Simulation summary

formula, case, theory, remark, zero-point contribution to the precursor-state energy (referenced to the gas-phase molecule and pristine glass) [eV], ZPE correction to the TS energy (relative to the gas-phase molecule and the empty glass) [eV], "zero-point vibrational energy correction to ΔE_rxn (from the separated molecule and glass, by-product taken out to the gas phase) [eV]"
amorphous SiCN:H dielectric whose H atomic fraction is 39% (represented by Si36N22C28H54), "reaction Si-H + H2S → Si-SH + H2 of one molecule with one Si-H bond, one 1.5 Å bond chosen for a low-energy saddle point, first coordination shell 2 H + 1 N + 1 C around the attacked Si and 1 Si around the leaving H", r2SCAN+rVV10, the glass is a bond-switching model, 0.04, -0.01, -0.10